DFT-r2SCAN gives tetragonal Al4 Ba2 In3 Zn1 (P-4m2) a volume of 25.6 Å³/atom.